{"compound": "GaAl₂Sb₃", "space_group": "P3m1", "system": "P = 4 GPa", "method": "DFT (PBEsol)", "V/N [A^3/atom]": 27.3}
{"compound": "Sn2GeSiO8", "space_group": "C2", "system": "+3% uniaxial strain along [100], other dimensions held", "method": "DFT (PBEsol)", "average nearest-neighbor distance ⟨d_NN⟩ [angstrom]": 1.740, "shortest O–neighbor distance in the first coordination shell [angstrom]": 1.638, "longest center-to-vertex distance in the O coordination polyhedron [angstrom]": 1.964}
{"compound": "Cu₂NiSn", "space_group": "F-43m", "system": "P = 15 GPa", "method": "r2SCAN meta-GGA", "near-Fermi-level density of states (DOS, window half-width ≈ 0.2 eV) [states/eV per atom]": 0.335, "mean carrier speed at the Fermi energy [10⁵ m/s]": 9.447}
{"compound": "Pt₂Si", "space_group": "P-62m", "method": "DFT-LDA", "near-Fermi-level density of states (DOS, window half-width ≈ 0.2 eV) [states/eV per atom]": 0.199}
{"compound": "layered alpha-LiAlO₂", "system": "(0001)-plane biaxial strain: +1.2%", "method": "DFT-LDA", "average electronic part of the relative permittivity": 3.135, "long-wavelength refractive index n_∞ averaged over polarisation directions": 1.770, "optical birefringence (extraordinary minus ordinary)": -0.065, "measured": "unstrained LiAlO2 (phase not stated): refractive index = 1.6223 (at 589 nm, middle principal value)"}
{"compound": "ScInAl₂O₆", "space_group": "R3", "method": "DFT (PBE)", "directional harmonic mean hole mass ⟨1/m_h*⟩⁻¹ [mₑ]": 2.014}
{"compound": "NbTiGe₂", "space_group": "Cmmm", "method": "PET-OMAD-S (machine-learned potential)", "V/N [A^3/atom]": 16.1}
{"compound": "NbMnCoGa", "space_group": "F-43m", "method": "DFT (PBEsol)", "N(E_F) [states/eV per atom]": 0.100, "Voigt–Reuss–Hill shear modulus [GPa]": 106.2, "Young's modulus (Voigt–Reuss–Hill average) [GPa]": 275.4, "elastic stiffness c11 [GPa]": 352.3, "elastic stiffness c12 [GPa]": 162.6, "elastic stiffness c44 [GPa]": 114.5}
{"compound": "ZrSn₂S₆", "system": "ultrathin sheet, -1% in-plane biaxial strain", "method": "DFT (PBEsol)", "valence band maximum below the vacuum level [eV]": 6.59}
{"compound": "Cu3Au-type Ni₃Pt", "method": "DFT-LDA", "bulk modulus [GPa]": 267}
{"compound": "In₂GaAlO₆", "space_group": "R3", "system": "ε_[0001] = +1%, uniaxial", "method": "DFT (PBE)", "mean transverse normal strain [%]": -0.184}
{"compound": "LaSiGeTaO₈", "space_group": "I-4m2", "system": "(100)-plane biaxial strain: +1.5%", "method": "HSE06@PBE", "calculated electronic band gap [eV]": 4.76}